Calculated properties

monoclinic Ta2NbCN2 (Pm), constrained to the Ta2VCN2 lattice
functional: rSCAN
density of electronic states g(E) within roughly 0.2 eV on either side of the Fermi level: 0.205 states/eV per atom

SrCaMn2Bi4 (P4mm), +2.4% uniaxial strain along [100]
functional: PBE
remark: not the ground state; doubtful
density of electronic states g(E) within roughly 0.2 eV on either side of the Fermi level: 0.687 states/eV per atom

NbZrSi4 (F222), at 2.5 GPa
functional: r2SCAN+rVV10
density of electronic states g(E) within roughly 0.2 eV on either side of the Fermi level: 0.208 states/eV per atom

PtNi2Cu4 (R3m), +2% uniaxial strain along [0001], other dimensions held
functional: PBE
density of electronic states g(E) within roughly 0.2 eV on either side of the Fermi level: 0.677 states/eV per atom
E_strained − E_unstrained: 3.984 meV per atom
σ_uniaxial (tensile > 0): 5.288 GPa

tetragonal TaPtGe (P4/nmm), pressurized to 6 GPa
functional: PBE
density of electronic states g(E) within roughly 0.2 eV on either side of the Fermi level: 0.667 states/eV per atom

Ir3Al4 (C2/m)
functional: r2SCAN
density of electronic states g(E) within roughly 0.2 eV on either side of the Fermi level: 0.405 states/eV per atom

GaSb3Se4Te2 (R3m), on the lattice of ScSb3Se4Te2
functional: LDA
remark: doubtful
density of electronic states g(E) within roughly 0.2 eV on either side of the Fermi level: 0.079 states/eV per atom

orthorhombic ordered Ta0.25Nb0.75N (Cmmm)
functional: PBE
density of electronic states g(E) within roughly 0.2 eV on either side of the Fermi level: 0.466 states/eV per atom

monoclinic Ni2InSb (P21)
functional: r2SCAN
remark: doubtful
density of electronic states g(E) within roughly 0.2 eV on either side of the Fermi level: 0.410 states/eV per atom

hexagonal MoRe6Co (P-6m2)
functional: vdW-DF-cx
density of electronic states g(E) within roughly 0.2 eV on either side of the Fermi level: 0.845 states/eV per atom

hexagonal TiReGe (P-62m), uniaxial strain ε = -1% along [11-20]
functional: PBE
remark: doubtful: the k-mesh, or the interpolation on it, may be too coarse
density of electronic states g(E) within roughly 0.2 eV on either side of the Fermi level: 0.240 states/eV per atom

hexagonal ZnSiN2 (P-6m2)
functional: PBE
remark: doubtful
density of electronic states g(E) within roughly 0.2 eV on either side of the Fermi level: 0.111 states/eV per atom